Calculated properties

PBE+D3(BJ) run on WMoSe2Te2 (P3m1), antimony substitutional on selenium (next to 3 W), 1 of 8 replaced finished: ΔE_sub = 1.85 eV
MACE-MPA-0 (machine-learned potential) run on Zr2CN (P-3m1), phosphorus substitutional on carbon (site 2 of 2), 1 of 9 replaced finished: ΔE_sub = 0.19 eV
DFT (PBE) run on LiOs2AgO6 (lithium osmium silver oxide) (R32), carbon substitutional on oxygen (next to 1 Li and 2 Os), 1 of 24 replaced (remark: doubtful: it includes the strain energy of another functional's geometry) finished: ΔE_sub = 3.12 eV
r2SCAN meta-GGA run on In5Al3P4As4 (P1), cadmium substitutional on indium (site 2 of 5), 1 of 10 replaced finished: ΔE_sub = 0.96 eV
DFT-LDA run on WTi3Si4 (tungsten titanium silicide) (Pmm2), scandium substitutional on titanium (site 1 of 3), 1 of 12 replaced (remark: doubtful: it includes the strain energy of another functional's geometry) finished: ΔE_sub = 0.44 eV
r2SCAN meta-GGA run on C15 ZrMo2 (Fd-3m), Ti substituting for Zr, 1 in 8 (remark: doubtful: it includes the strain energy of another functional's geometry) finished: ΔE_sub = 0.51 eV
r2SCAN+rVV10 run on Ti3SnS8 (titanium tin sulfide), niobium substitutional on titanium in a sheet, 1 of 9 replaced (remark: doubtful: it includes the strain energy of another functional's geometry) finished: ΔE_sub = 0.93 eV
SevenNet-l3i5 (machine-learned potential) run on B2 ruthenium monoaluminide, iron substitutional on ruthenium, 1 of 16 replaced finished: ΔE_sub = 0.80 eV
r2SCAN meta-GGA run on wurtzite magnesium telluride, iodine substitutional on tellurium, 1 of 18 replaced (remark: doubtful: it includes the strain energy of another functional's geometry) finished: ΔE_sub = 1.91 eV
PBE+D3(BJ) run on In3GaP3As (Cm), zinc substitutional on indium (site 2 of 3), 1 of 12 replaced (remark: doubtful: it includes the strain energy of another functional's geometry) finished: ΔE_sub = 0.55 eV
r2SCAN+D4 run on gallium monosulfide (R-3m), chlorine substitutional on sulfur, doped at 1 in 32, biaxially strained by +2.4% in the (0001) plane (remark: doubtful) finished: ΔE_sub = 1.39 eV
MACE-MPA-0+D3(BJ) (machine-learned potential) run on InAl5P6 (P1), Sn substituting for Al (site 1 of 5), 1 in 10 finished: ΔE_sub = 1.24 eV
PBE+D3(BJ) run on Sn4S5Se3 (P1), P substituting for S (site 5 of 5), 1 in 10 finished: ΔE_sub = 2.12 eV
DFT (PBE) run on GaAlAs2 (gallium aluminum arsenide) (Pmn21), silicon substitutional on aluminum, 1 of 8 replaced finished: ΔE_sub = 1.73 eV
WC run on lanthanum trichloride (P-3), sulfur substitutional on chlorine, 1 of 18 replaced (remark: doubtful: it includes the strain energy of another functional's geometry) finished: ΔE_sub = 2.87 eV
optB86b-vdW run on Ge4S2SeTe (Pm), bismuth substitutional on tellurium, 1 of 4 replaced (remark: doubtful: it includes the strain energy of another functional's geometry) finished: ΔE_sub = 1.06 eV